Computed values

transition-state theory on ωB97M-V//r2SCAN+rVV10 run on amorphous SiO2 with 4.1 OH/nm², tetraisopropoxohafnium adsorbed on a full inhibitor layer of (dimethylamino)trimethylsilane (bound by SiMe3(NMe2) + H* → SiC3H9* + C2H7N; 2.8 per nm²), less one molecule per cell,, 1.45 nm² supercell, gas pressure 10 Pa (remark: not checked against measurements; crowded by its periodic images; one patch of a glass that a learned potential made; the slab has a lower form; with estimated vibrations) finished: log10 of the equilibrium fractional coverage by the intact molecule at 250 °C, ignoring reactions = -7.1
transition-state theory on optB88-vdW//r2SCAN+rVV10 run on bare TiN(100), (3-aminopropyl)triethoxysilane adsorbed, 1.16 nm² cell, gas at 10 Pa (remark: not checked against measurements; crowded by its periodic images) finished: log10 of the equilibrium fractional coverage by the intact molecule at 250 °C, ignoring reactions = 0.0
transition-state theory on HSE06-D3(BJ)//r2SCAN+rVV10 run on hydroxylated monoclinic ZrO2(-111), with 4.5 bridging OH per nm², tetrakis(dimethylamido)zirconium adsorbed on a full inhibitor layer of bis(dimethylamino)dimethylsilane (bound by SiMe2(NMe2)2 + H* → SiC4H12N* + C2H7N; 2.3 per nm²), less one molecule per cell,, 1.33 nm² cell, gas at 10 Pa (remark: not checked against measurements; with estimated vibrations) finished: log10 of the equilibrium fractional coverage by the intact molecule at 250 °C, ignoring reactions = -1.0
transition-state theory on rev-vdW-DF2//r2SCAN+rVV10 run on amorphous HfO2 with 6.7 OH/nm², Mo(C6H6)2 adsorbed, 1.19 nm² supercell, gas pressure 10 Pa (remark: not checked against measurements; a structure isn't fully relaxed; one patch of a glass that a learned potential made) finished: log10 of the equilibrium fractional coverage by the intact molecule at 250 °C, ignoring reactions = -4.3